With r²SCAN, we obtain for HfAgIn₂ (No. 123) a ⟨ε_2^inter⟩ (800–2500 nm) of 25.

Calculations on Ca₃Y₃MnSe₈ (No. 166) with r²SCAN+rVV10 yield a max. atomic-sphere spin moment m_s of 4.48 μ_B.